Simulation summary

With HSE06-D3(BJ)//r2SCAN+rVV10, we obtain for the reaction O-V(NMe2)3* + H2O → O-V(NMe2)2(OH)* + HNMe2 (co-reactant's ligand exchange; following O-H* + V(NMe2)4 → O-V(NMe2)3* + HNMe2; the grafted V is bonded to one O of the surface) on α-cristobalite SiO2(101) surface with a single-silanol density of 4.9 nm⁻² (1.63 nm² slab cell) (remark: not checked against measurements; the reference surface isn't in its lowest form; the reference surface relaxed to a lower form) an adsorption energy before reaction (negative if bound) of -0.53 eV, an E(separated products) − E(separated reactants) of -0.14 eV, a reaction energy at the most stable site found, from separated reactants to separated products of -0.39 eV, a reaction energy excluding product desorption (separated reactants to adsorbed products) of -0.74 eV and a ΔE_des of the gaseous product of 0.61 eV.